Computed values

crystal, space group, functional, calculated least direct gap [eV]
Zn2GeS4, I-42m, HSE06 hybrid DFT, 3.65
Rb2Si3B2O10, Fdd2, HSE06 hybrid DFT, 7.31